Simulation summary

1. tetragonal intermetallic CrFe2Ni5 (space group I4/mmm, No. 139), -3% biaxial strain in (001), no Poisson relaxation: r2SCAN meta-GGA (remark: doubtful: it relaxed to a cell whose proportions differ from the given one's by over 8%) net magnetization 1.51 Bohr magnetons per atom
2. tetragonal niobium cobalt selenide NbCoSe2 (space group P-4m2, No. 115), +3.6% biaxial strain in (001), no Poisson relaxation: rVV10+SOC net magnetization 0.11 Bohr magnetons per atom
3. hexagonal MnCN2 (space group P6_3/mmc, No. 194): PBEsol+SOC (remark: not the ground state) net magnetization 1.25 Bohr magnetons per atom
4. Sm2BiO2 (space group I4/mmm): HSE06 hybrid DFT net magnetization 2.02 Bohr magnetons per atom
5. post-perovskite MnGeO3: MGGAC (remark: not the ground state) net magnetization 1.00 Bohr magnetons per atom
6. orthorhombic Fe2Co4Si3Ge (space group Pmm2, No. 25), +2% uniaxial strain parallel to [001]: vdW-DF-cx net magnetization 0.44 Bohr magnetons per atom
7. Ni10HgAu (space group C2/m), +2.25% shear strain between [010] and [100]: DFT (PBEsol) net magnetization 0.41 Bohr magnetons per atom
8. tetragonal neptunium rhodium germanide NpRh2Ge2 (space group I4/mmm, No. 139): r²SCAN+SOC net magnetization 0.83 Bohr magnetons per atom
9. tetragonal intermetallic VCrPt6 (space group P4/mmm, No. 123), (001) plane strained biaxially by -1.5%: DFT (PBEsol) net magnetization 0.49 Bohr magnetons per atom
10. Na2CoF2Cl2 (space group C2/m), spins up-down-up-down: HSE06 hybrid DFT net magnetization 0.00 Bohr magnetons per atom
11. MoMn2AlB4 (space group Pmmm): rSCAN net magnetization 0.46 Bohr magnetons per atom
12. orthorhombic FeWO4Cl (space group Pmmn, No. 59), AFM ↑↓↑↓: rMS-RPBEl net magnetization 0.00 Bohr magnetons per atom
13. hexagonal manganese germanide Mn3Ge (space group P6_3/mmc, No. 194): r²SCAN+SOC net magnetization 1.39 Bohr magnetons per atom; vs lab value: Mn3Ge (D0_22, I4/mmm): saturation moment per atom 0.23 μB (298 K, composition Mn3.4Ge)
14. monoclinic LaMnOTe2 (space group C2/m, No. 12): PBEsol+SOC net magnetization 0.80 Bohr magnetons per atom
15. tetragonal NpCuPO (space group P4/nmm, No. 129), +1.6% uniaxial strain parallel to [001]: HSE06 hybrid DFT net magnetization 0.75 Bohr magnetons per atom
16. orthorhombic manganese boride Mn5B6 (space group Cmmm, No. 65), FM state: PBEsol+SOC (remark: doubtful: the result may owe much to the strain of another method's geometry) net magnetization 0.79 Bohr magnetons per atom
17. CoNiAgCu (space group Pmm2), +0.5% uniaxial strain along [001]: HSE06 hybrid DFT net magnetization 0.68 Bohr magnetons per atom
18. FePb (space group P6/mmm), spins up-up-down: AM05 net magnetization 0.29 Bohr magnetons per atom
19. CuF2 (space group P42/mnm): mTASK (remark: not the ground state) net magnetization 0.00 Bohr magnetons per atom
20. cubic barium iron lead oxide Ba2FePbO6 (space group Fm-3m, No. 225), at a pressure of 9 GPa: DFT (PBEsol) (remark: not the ground state) net magnetization 0.35 Bohr magnetons per atom
21. LiMnBiO (space group Pmma): WC net magnetization 0.00 Bohr magnetons per atom
22. CoAl2SeO8 (space group Cmmm): LAK net magnetization 0.08 Bohr magnetons per atom
23. AgMnTiS4 (space group Imma), -3% biaxial strain in the (001) plane: DFT (PBEsol) net magnetization 0.00 Bohr magnetons per atom
24. tetragonal Mg4MnSTe4 (space group I-4, No. 82): LAK net magnetization 0.50 Bohr magnetons per atom